Computed values

| Compound | Symmetry | Case | Method | a-axis lattice constant [Å] | Length of lattice vector b [Å] | Unit-cell edge length c [Å] | Mass density [g/cm³] | Average nearest-neighbor distance ⟨d_NN⟩ [Å] | Shortest Mn–X distance (X in the first shell) [Å] |
|---|---|---|---|---|---|---|---|---|---|
| Mn2Ir | C2/m | at 6 GPa | r2SCAN | 9.205 | 2.598 | 6.021 | 14.41 | 2.414 | 2.346 |